Within r2SCAN meta-GGA, Eu2HoTaO6 (P2_1/c, #14) is found to have a sizes of spin moments without the 4f moments of Ho (with spin-orbit coupling, Eu) of 6.63 μB.